Calculated properties

We ran LAK on Pb₂Si in #44 (+1.5% uniaxial strain parallel to [100]) and found that its density of states within about 0.2 eV of the Fermi level is 0.194 states/eV per atom, its energy relative to the unstrained cell is 0.766 meV/atom and its uniaxial stress, positive in tension is 0.546 GPa.